[harmonic transition-state theory on rev-vdW-DF2] surface reaction cyclo[CH2CH2CH2CH2CHCH](ads) → cyclo[CH2CH2CH2CHCHCH](ads) + H(ads) on Mo(110) (remark: this method missed its lab check on barriers): 200 °C forward rate constant, log10(k/s⁻¹) = 11.9, 300 °C forward rate constant, log10(k/s⁻¹) = 12.1, 400 °C forward rate constant, log10(k/s⁻¹) = 12.2, log10(k_rev/s⁻¹) at 300 °C, per site at unit coverages = 6.3, log10 γ at 300 °C, γ = reaction probability per gas-surface collision = 0.0